Computed values

1. tetragonal RhMo$_{4}$V$_{5}$ (#123), (110)-oriented surface, 6.4 Å slab: HSE (remark: doubtful) density of states within about 0.2 eV of the Fermi energy 0.875 states/eV per atom
2. orthorhombic CuTaGe (#62), (001)-oriented surface, 11.1 Å slab: GGA-PBEsol density of states within about 0.2 eV of the Fermi energy 0.496 states/eV per atom
3. orthorhombic SnPt$_{2}$Ca$_{2}$ (#71), (100)-oriented surface, 4.4 Å slab: r2SCAN+SOC density of states within about 0.2 eV of the Fermi energy 0.765 states/eV per atom
4. monoclinic PdIrSi$_{2}$ (#11), (110)-oriented surface, 8.8 Å slab: optB88-vdW density of states within about 0.2 eV of the Fermi energy 0.436 states/eV per atom
5. tetragonal GaMn$_{2}$Ge (#107): HSE03 density of states within about 0.2 eV of the Fermi energy 0.431 states/eV per atom, near-E$_{F}$ spin polarization -41.30 %, largest single-site spin moment (m$_{max}$) 3.879 μB
6. tetragonal Ca$_{4}$Ba$_{3}$ (#139): r²SCAN density of states within about 0.2 eV of the Fermi energy 1.213 states/eV per atom
7. AgCu3Ni2Sn2 (R-3m): GGA-PBEsol density of states within about 0.2 eV of the Fermi energy 0.362 states/eV per atom
8. cubic PdScMg$_{2}$ (#216), (110)-oriented surface, 9.4 Å slab: LDA density of states within about 0.2 eV of the Fermi energy 0.829 states/eV per atom
9. hexagonal AgAu$_{3}$ (#187), (11$\bar{2}$0)-oriented surface, 4.3 Å slab: GGA-PBEsol (remark: doubtful) density of states within about 0.2 eV of the Fermi energy 0.257 states/eV per atom
10. tetragonal AuRhNb (#107): mBEEF density of states within about 0.2 eV of the Fermi energy 0.583 states/eV per atom, mean magnitude of the group velocity on the Fermi surface 3.764 10⁵ m/s
11. Ba2PtGa (R3m), (11-20) surface, 6.7 Å film: MVS density of states within about 0.2 eV of the Fermi energy 1.009 states/eV per atom
12. SnTiZr, (001) thin film, about 8 Å thick, orientation given in the ordered crystal's axes, with lead in place of the outermost tin: GGA-PBEsol density of states within about 0.2 eV of the Fermi energy 1.456 states/eV per atom
13. rhombohedral CuNiCo$_{2}$ (#160): HSE12s density of states within about 0.2 eV of the Fermi energy 0.278 states/eV per atom, near-E$_{F}$ spin polarization -28.72 %, largest single-site spin moment (m$_{max}$) 2.200 μB
14. Rh$_{4}$Ir, (110) thin film, slab thickness ca. 8 Å, Miller indices {210} in the underlying cubic lattice, Pt substitution at the outermost Rh positions: PBEsol+SOC density of states within about 0.2 eV of the Fermi energy 1.390 states/eV per atom
15. VGeSb (P4/nmm), (100) surface, 9.0 Å film: r²SCAN density of states within about 0.2 eV of the Fermi energy 0.444 states/eV per atom, near-E$_{F}$ spin polarization -48.29 %, largest single-site spin moment (m$_{max}$) 1.727 μB
16. trigonal GaZnAg (#156), (11$\bar{2}$0)-oriented surface, 4.4 Å slab: GGA-PBEsol density of states within about 0.2 eV of the Fermi energy 0.343 states/eV per atom